formula	system	functional	remark	result
free-standing (-111) slab of monoclinic (P21/c) HfO2 with 6 cation layers	Hf-site Ca doping in the second metal layer, 1 Ca and 1 vacant O site per 44 Å² of film, uncapped	PBEsol on r2SCAN+rVV10 geometries	not checked against measurements; includes a move of the O vacancy to the surface	E_sol per Ca (rocksalt CaO → monoclinic HfO2) 0.612 eV per Ca; vacuum-level step change ΔΔE_vac (doped minus undoped, dopant side minus opposite side) -0.69 eV
(10-10)-cut slab of B4 (wurtzite, P63mc) ZnO with 6 cationic layers and vacuum on both sides	2×1 cell with bare faces: 1 Ca substituted for Zn, 34 Å² cell, dopants in the central layers	one-shot HSE06 on r2SCAN+rVV10 orbitals and geometries	not checked against measurements	solution energy (taking up rock-salt CaO and giving off wurtzite ZnO) 0.512 eV per Ca